DFT results

interstitial H close to the interfaces between SiO<sub>2</sub> and both polar basal faces of 4H-SiC (model 3), 1.4 Å into the amorphous SiO2 from interface 1, the Si face, (0001), of 4H-SiC against SiO2, bonded to 1 C at charge +1, bonded to 1 C at charge -1, Fermi level at the VBM of 4H-SiC, against H2 molecules by DFT (r2SCAN) (remark: one site in one model; not checked against measurements) → E<sub>form</sub>(q = -1) 2.03 eV
V_O near the a-HfO<sub>2</sub>/a-InGaZnO<sub>4</sub> interface, 2.0 Å into the a-InGaZnO<sub>4</sub> from interface 2 by hybrid DFT (HSE06) (remark: one site in one model; one charge is only metastable; the glass itself may hold the carrier; a nearby site is lower; a lower state of another sort isn't counted; a lower structure may be missing; this method missed its lab check) → (+2/0) charge transition level above the a-InGaZnO<sub>4</sub> VBM 3.01 eV
amorphous mixed oxide of indium, gallium and zinc in the atomic proportions 5:1:6, Zn atom (bonded to 4 O at 1.90 to 2.06 Å), non-defective cell, melt-quench realization 5 by HSE06 on r2SCAN geometries (remark: such values missed their lab check; a learned potential made the glass) → C_Q(⁶⁷Zn) 19.7 MHz
a Si dangling bond (backed by two O and one Si) near the interface of SiO2 on Si(110), 1.4 Å into the amorphous SiO2 from interface 1, total charge 0, reaction: Si-Cl + H2O → Si-OH + HCl by DFT (r2SCAN) (remark: one path at one site in one model; a higher saddle may be missing; not checked against measurements) → ΔE‡ (forward) 1.09 eV, activation energy for the reverse reaction, E<sub>a</sub>,r 1.13 eV
gas-phase ligand exchange PtH(CH3)2Cp + BH3 → PtH2(CH3)Cp + BH2CH3 by PW6B95-D3(BJ)//ωB97X-D3(BJ) (remark: not checked against measurements; a lower saddle may exist) → ΔH‡(298 K) relative to separated reactants on the singlet surface 56.1 kJ mol⁻¹
amorphous mixed oxide of indium, gallium and zinc in the atomic proportions 2:1:3, O atom (bonded to 2 In, 1 Ga and 1 Zn at 1.89 to 2.31 Å), non-defective cell, melt-quench realization 4 by DFT (r2SCAN) (remark: such values missed their lab check; a learned potential made the glass) → ¹⁷O quadrupolar coupling constant C_Q 2.21 MHz, EFG asymmetry parameter η 0.72
fluorinated anatase TiO<sub>2</sub> (101), terminal F density 5.2 nm⁻², bridging F density 5.2 nm⁻², surface Ti atom (bonded to 2 F and 4 O, and to N of the adsorbate; 1.3 Å below the adsorbate-free surface's top heavy atom) beside intact adsorbed pyridine, adsorbate coverage of 0.86 per nm² by HSE06 ΔSCF on r2SCAN+rVV10 geometries (remark: its lab check passed, but had no case like this; less sure, as electrons probably drifted into a level that the hole pulls down; less sure for a transition metal in a compound) → Ti 2p3/2 binding energy shift relative to the substrate peak 0.49 eV
MgO, Sc–vacancy defect pair (Sc<sub>Mg</sub>–v<sub>Mg</sub>), charge 0, spin 1/2, about Cs symmetry, nucleus: O with 5 Mg at 2.14 to 2.22 Å, with the most spin by hybrid DFT (HSE06) (remark: HSE06, which gave the structure, may spread the hole too far) → l = 1 component of the spin population in the atom's PAW sphere 0.620 electrons